Simulation summary

- hydroxylated bixbyite In₂O₃(111) surface with 3.4 bridging OH groups per nm², F atom (bonded to 3 In of the surface) of reacted MoF6 (split into F5MoO (with O from the slab, on In) and F (on In)), surface concentration Γ = 0.56 nm⁻²: r²SCAN+rVV10 (remark: other products may be lower) shortest bond length F-In (to the surface) 2.18 Å, longest bond length F-In (to the surface) 2.28 Å, height above the adsorbate-free surface's top heavy atom -1.2 Å
- fluorinated monoclinic HfO₂(-111) surface (18.3 F/nm²), F atom (bonded to C, and to Hf of the surface) of intact adsorbed hexafluorobutadiene, surface concentration Γ = 0.76 nm⁻²: r²SCAN ΔSCF on r²SCAN+rVV10 geometries (remark: its lab check passed, but had no case like this; the surface is metastable, as it has a lower form) core-level F 1s binding energy (from the vacuum level of the adsorbate-free surface, calibrated to one measured line) 693.47 eV
- MgF₂ (#136), rutile-type, (010)[001] shear, all other stress components relaxed: DFT (PBEsol) (remark: not checked against measurements) engineering shear strain at the peak stress 36.8 %
- a-InGaZnO (In:Ga:Zn = 2:1:2), Zn atom (bonded to 4 O; 2.88 Å from the defect) at interstitial H (charge +1; as a hydroxyl; nearest metals Zn at 2.5 Å, In at 2.6 Å, In at 2.7 Å, Zn at 2.9 Å and In at 3.1 Å): HSE06 on r²SCAN geometries (remark: such values missed their lab check; a learned potential made the glass; the sign means little, as η is near 1) quadrupole coupling C_Q of ⁶⁷Zn 15.4 MHz
- adsorbate-free Ni(111) surface, ordered monolayer of the thiol C12H10S (R-SH → RS* + ½ H2, R = biphenyl-4-yl), 3.21 molecules per square nanometre, with 1 in the computational cell: rev-vdW-DF2 (remark: this kind of calculation missed its lab check; such changes were mostly too negative) change in work function on coating -1.41 eV
- surface Co(CO)₃(NO) splitting into Co(CO)₃ and NO, all adsorbed, on Co/Si-terminated CoSi(100) precovered with 5.1 CH₃ per nm², in-plane cell area 1.17 nm²: r²SCAN+rVV10//rev-vdW-DF2 (remark: the same calculation in rev-vdW-DF2 missed its lab check on clean surfaces' barriers; the surface itself rearranges; the layer rearranges into a higher form than its reference, and a lower one may exist; an adsorbed state may be short-lived; the barrier may be too high, as the path starts above the reactants' lowest state; the saddle has no imaginary mode on a rigid slab; the slab's lower magnetic state isn't used; further bonds break past the saddle) activation barrier from the adsorbed reactant 0.72 eV
- interstitial F at the Al-terminated θ-CuAl₂(001)/N-terminated WC-type TaN(0001) coincidence interface, most stable interstitial site that displaces no host atom, one solute atom per 1.08 nm², matched at 3:15 surface cells, rotated by 15°, TaN strained by 0.1% and -3.7%: DFT (r2SCAN) (remark: not checked against measurements; an idealized interface, with no sites tried inside the TaN; it's nearly two separate defects in one place) segregation energy from an interstitial site in bulk CuAl2 (negative if bound) -0.94 eV
- bare Ta(110) slab, surface Ta atom (bonded to H and 10 Ta, and to C of the adsorbate; 0.1 Å above the adsorbate-free surface's top heavy atom; one of 2 alike) beside reacted ZnEt2 (split into C2H5Zn (on Ta) and C2H5 (on Ta)), surface concentration Γ = 0.81 nm⁻²: RPBE ΔSCF on r²SCAN+rVV10 geometries (remark: its lab check passed, but had no case like this; other products may be lower) core-level Ta 4f7/2 binding energy (from the Fermi level, calibrated to one measured line) 22.03 eV, core-level Ta 4f7/2 binding-energy shift (relative to the substrate's own line) 0.46 eV
- bare GaN(10-10), reaction N2H4 → NHNH2* + H* (dissociative adsorption), 0.99 nm² cell: r²SCAN+rVV10 (remark: this method missed its lab check on barriers) activation barrier (from the adsorbed state) 0.14 eV, transition-state energy (relative to the separated reactants) -2.01 eV, reverse barrier 0.61 eV
- gas-phase DI process e⁻ + SeH(NiPr₂) → 2e⁻ + SeH⁺ + NiPr₂: B2GP-PLYP-D3(BJ)//ωB97X-D3(BJ) (remark: not checked against measurements) thermochemical threshold energy at 0 K 11.64 eV
- thermal ALD of CuAl2 on Al/Cu-terminated θ-CuAl2(101) from [Cu(iPr-amd)]2, then Al(N(CH3)2)3, then H2, doses: 10 Pa for 2 s then 100 Pa for 10 s then 100 Pa for 10 s, with 5 s purges, iPr-amd: N,N'-diisopropylacetamidinate: a mean-field microkinetic model on rev-vdW-DF2 (worse than guessing on published processes) (remark: this model missed its lab check; growth from the precursor alone may be false; the precursor already loosens a ligand as it lands; the model has no sink for the precursor's carbon, so any that stays limits growth; saturation is unsure, as dense layers rebuild the surface; growth, off the film's composition, with solid AlN favoured; the co-reactant alone keeps depositing its own metal) net Al growth per cycle (300 °C) 0.00 atoms/nm², net Cu growth per cycle (300 °C) 0.83 atoms/nm²
- gas-phase dissociation Hf(CF3)(NMe2)3 → Hf(CF3)(NMe2)2 + NMe2: ωB97M-V//ωB97X-D3(BJ) (remark: not checked against measurements) bond dissociation energy at 0 K 4.37 eV
- gas-phase formation of MoO(OH)₄ and HCl from MoO(OH)₃Cl and H₂O by protonolysis: ωB97X-D3(BJ) Mo-Cl distance (reacting bond in the first reactant) 2.39 Å, Mo-Cl Mayer bond order (reacting bond in the first reactant) 0.86, Hirshfeld charge on the Mo in the first reactant 0.99 e, H-O distance (reacting bond in the second reactant) 0.96 Å, H-O Mayer bond order (reacting bond in the second reactant) 1.00
- a-InGaZnO (In:Ga:Zn = 1:2:1), Ga atom (bonded to 4 O; 2.68 Å from the defect) at interstitial H (charge -1; as a hydroxyl; nearest metals In at 2.6 Å, In at 2.6 Å, Ga at 2.7 Å, Ga at 2.8 Å and Ga at 3.0 Å): DFT (r2SCAN) (remark: not checked against measurements; a learned potential made the glass; metals trap two of the electrons, and in HSE06 such forms are almost never as stable as charge +1; includes a lasting rearrangement of the glass; without the cell's charged background, about 0.2 eV higher per unit of positive charge; with the core hole its sign may differ) initial-state Ga 1s binding-energy shift (relative to its element's mean in the defect-free film) 0.32 eV, initial-state Ga 1s binding-energy shift (relative to the same atom without the defect) 0.54 eV
- antipolar Pbca phase of Hf₀.₂₅Zr₀.₇₅O₂ with 3.12% Si substitution on the cation sublattice, cell and ions relaxed to zero stress, single Zr₂₄Hf₇SiO₆₄ SQS cell: r²SCAN+rVV10 effective coordination number of O 3.3, mean bond length of O 2.119 Å
- Si-doped wurtzite AlN with Si on 6.25% of cation sites and charge-compensating vacancies on 2.08% of cation sites, (0001) film, biaxial strain ε = +3%, one Al₄₄Si₃N₄₈ quasirandom cell, lowest-lying unconstrained +P to −P path found, 48 f.u.: r²SCAN+rVV10 volume per cation site (at the transition state) 21.58 Å³, c/a ratio (at the transition state) 1.539, calculated band gap (at the transition state) 3.2 eV
- a-InGaZnO (In:Ga:Zn = 1:3:6), Ga atom (bonded to 4 O; to 5 O without the defect; 3.36 Å from the defect) at interstitial H (charge -1; as a hydroxyl; nearest metals Zn at 2.5 Å, Zn at 2.6 Å, In at 2.7 Å, In at 2.8 Å and In at 3.1 Å): LAK on r²SCAN geometries (remark: such values missed their lab check; a learned potential made the glass; metals trap two of the electrons, and in HSE06 such forms are almost never as stable as charge +1) quadrupole coupling C_Q of ⁷¹Ga -15.0 MHz
- V_O + N near the interface of a-SiO₂ on a-InGaZnO₄ (model 2), 1.2 angstroms inside the InGaZnO₄ (amorphous) from interface 1: hybrid DFT (HSE06) (remark: one site in one model; the defect moves or rebonds away from this site; includes a wider rearrangement of the stack; an unsure charge correction; its depth differs with its charge; this method missed its lab check) transition level above valence band of amorphous InGaZnO4 (+5/+4) 1.48 eV
- NbSi₂ (#180), Zn_{Si}: DFT (r2SCAN) Bader charge of Zn -0.09 e, magnetic moment of Zn 0 μB, relaxation volume 2.7 Å³, shortest Zn-Si distance 2.55 Å, shortest Zn-Nb distance 2.67 Å
- 4H-SiC, (V_{C} + F_{C}) complex, hk configuration on the C sublattice, M = 1 μB (q = +2) and 0 μB (q = +1), metastable geometry in the +2 charge state: HISS + one-dimensional multiphonon theory with HSE06 coupling (remark: it has rearranged away from the named sites; from an extrapolated curve; such values missed their lab check badly, and real capture can be far faster) direct multiphonon capture cross-section at 300 K (hole capture at charge +1) 2.5e-17 cm²
- hexagonal La₂O₃ (#164), Ti_{La}, charge -1, atom: Ti with 4 O at 1.94 to 2.02 Å, part of the defect: PBEsol ΔSCF on r²SCAN geometries (remark: such values missed their lab check, which had only other elements; the ground state's spin is unsure) core-level Ti 2p binding-energy shift (relative to Ti on La's site at charge +1) -1.99 eV
- complex of a regular Si–Si bond and added Cl close to the Si(001)–SiO₂ interface (structural model 3), 1.6 Å from interface 1 on the Si side: hybrid DFT (HSE06) (remark: one site in one model; the passivant doesn't stay bonded at the defect; the defect moves or rebonds away from this site) net spin moment (charge state +1) 0.00 μB, length of the Cl atom's shortest bond, to Si (charge state +1) 2.086 Å, intrinsic atomic orbital (IAO) charge of the Cl atom (charge state +1) -0.15 e
- Hf–O rupture in Hf(OH)₃–OY(OH)₂(H₂O) by OH⁻ in aqueous medium (cluster model, doped or mixed HfO₂), reactants plus 3 explicit H2O, etchant conc. 1 M, hydrolysis route: PBE0-D3(BJ)/SMD//B3LYP-D4 (remark: this method missed its lab check; the change with temperature is unreliable; the metal has fewer neighbors than in many solids, so may react far more easily than its film; the metal may hold too few waters; ωB97M-V's barriers on metals are below measured ones; forms with a further bridge, which can be much lower, were left out) log10 of the Eyring rate per bond in s⁻¹ (80 °C, 1 mol/L of etchant) 4.7
- amorphous In-Ga oxide (In:Ga = 1:2), In atom (with a share of the trapped electrons; neighbours O at 2.14, 2.15, 2.18 and 2.32 Å; nearest metal Ga at 2.68 Å; 4.67 Å from the defect) at an O vacancy holding one H (charge -1; as H on metal; the missing O was bonded to 3 Ga; nearest metals Ga at 2.0 Å, Ga at 2.0 Å, Ga at 2.6 Å, In at 3.2 Å and Ga at 3.3 Å): DFT (r2SCAN) (remark: a learned potential made the glass; metals trap two of the electrons, and in HSE06 such forms are almost never as stable as charge +1) gain of s electrons in the atom's sphere (relative to the same atom without the defect) 0.13